Computed values

Ag1 Ba1 La1 Te3 [Pnma] by r2SCAN+rVV10 → E<sub>f</sub> -1.56 eV/atom
ordered In<sub>0.5</sub>Al<sub>0.5</sub>P [I-42d] by HSE06 → E<sub>f</sub> -0.54 eV/atom
Ir1 O33 Pb27 Ti2 [P1] by r2SCAN+rVV10 → E<sub>f</sub> -1.41 eV/atom
Cd1 Cu2 Se1 Sn1 Te3 [Cm] by r2SCAN → E<sub>f</sub> -0.31 eV/atom
Ni1 Sr4 Zn3 [Pmm2] by r2SCAN+rVV10 → E<sub>f</sub> -0.13 eV/atom
Co1 Fe14 Tc1 [Cmmm] by r2SCAN → E<sub>f</sub> 0.01 eV/atom
Ag1 Th2 Zn3 [Pmm2] by r2SCAN+rVV10 → E<sub>f</sub> -0.25 eV/atom
As1 Sb2 Se2 [C2/m] by r2SCAN → E<sub>f</sub> -0.19 eV/atom
Be2 Se3 Zn1 [Cc] by r2SCAN+rVV10 → E<sub>f</sub> -0.89 eV/atom
La6 O12 W1 [R-3], no spin by r2SCAN → E<sub>f</sub> -3.50 eV/atom [experiment: La6 O12 W1 (phase not stated): formation enthalpy -6412 kJ/mol]
Ag24 Fe1 Sn7 [Imm2] by LDA → E<sub>f</sub> 0.02 eV/atom
Ge2 Ni3 Pr1 [P6/mmm] by r2SCAN → E<sub>f</sub> -0.48 eV/atom
P1 Te2 Ti2 [R-3m] by r2SCAN+D4 → E<sub>f</sub> -1.05 eV/atom
O2 Rb5 [C2/c] by r2SCAN+rVV10 → E<sub>f</sub> -0.91 eV/atom
Ni4 Si4 Zr3 [Immm] by r2SCAN → E<sub>f</sub> -0.91 eV/atom
Ca1 Cl3 K1 [Cmcm] by r2SCAN → E<sub>f</sub> -2.57 eV/atom [experiment: Ca1 Cl3 K1 (orthorhombic, Pnma): formation enthalpy -1244.3 kJ/mol, or -2.5793 eV/atom (298 K)]
Cu1 La2 Pt1 [Pmc2<sub>1</sub>] by r2SCAN → E<sub>f</sub> -0.72 eV/atom
As2 Hg1 O6 [P-31m] by r2SCAN → E<sub>f</sub> -1.13 eV/atom
Ni2TiAl [Fm-3m] by r2SCAN → E<sub>f</sub> -0.64 eV/atom
H1 Li2 Pd2 [P4/mmm] by r2SCAN+rVV10 → E<sub>f</sub> -0.37 eV/atom
D1a MoNi<sub>4</sub> by r2SCAN → E<sub>f</sub> -0.04 eV/atom
N2 W1 [Fd-3m] by r2SCAN → E<sub>f</sub> -0.30 eV/atom
Ba2 Bi1 Ir1 O6 [R-3] by r2SCAN → E<sub>f</sub> -1.90 eV/atom
Ge2 Nb2 Ni1 [C2/m] by r2SCAN → E<sub>f</sub> -0.47 eV/atom
NaLi6Au5 [Immm] by r2SCAN → E<sub>f</sub> -0.47 eV/atom
ZnRh<sub>2</sub>O<sub>4</sub> spinel by r2SCAN → E<sub>f</sub> -1.15 eV/atom
Bi1 In1 O2 [P6<sub>3</sub>/mmc] by r2SCAN+rVV10 → E<sub>f</sub> -1.42 eV/atom
C3 Hf1 Ti2 [P-3m1] by r2SCAN → E<sub>f</sub> -0.97 eV/atom
B2 Mo1 Ni1 [Pnma] by r2SCAN → E<sub>f</sub> -0.39 eV/atom
Po1 Si1 Zr1 [P4/nmm] by r2SCAN → E<sub>f</sub> -0.71 eV/atom
Nb4 O48 P8 S3 Sc4 Se1 [P1] by r2SCANh → E<sub>f</sub> -2.50 eV/atom
Ba2MoO4 [I4/mmm] by r2SCAN → E<sub>f</sub> -2.71 eV/atom